harmonic transition-state theory on r2SCAN+rVV10//rev-vdW-DF2 run on bond scission of adsorbed SiF(CH₃)₃ that gives Si(CH₃)₃* and F* on molybdenum (110) (remark: the same calculation in rev-vdW-DF2 missed its lab check on barriers) finished: lg(k_fwd/s⁻¹) at 200 °C = 5.4, lg(k_fwd/s⁻¹) at 300 °C = 6.3, lg(k_fwd/s⁻¹) at 400 °C = 7.0, log10 of the site-normalized backward rate constant in s⁻¹ at unit coverages, 300 °C = 1.5, reactive sticking coefficient at 300 °C (log10) = -3.8
harmonic transition-state theory on optB88-vdW//rev-vdW-DF2 run on bond scission of adsorbed CH₂ that gives CH* and H* on ruthenium (101̄1) (remark: the same calculation in rev-vdW-DF2 missed its lab check on barriers) finished: lg(k_fwd/s⁻¹) at 200 °C = 12.0, lg(k_fwd/s⁻¹) at 300 °C = 12.2, lg(k_fwd/s⁻¹) at 400 °C = 12.3, log10 of the site-normalized backward rate constant in s⁻¹ at unit coverages, 300 °C = 4.2